Calculated properties

We ran rev-vdW-DF2//r2SCAN+rVV10 on VOCl3 adsorbed on the α-cristobalite SiO2 (101) surface (4.9 single silanols nm⁻²) (coverage 0.61 per nm², intact) (remark: the same calculation in r2SCAN+rVV10 missed its lab check) and found that its adsorption energy E_ads (negative = exothermic) is -0.37 eV.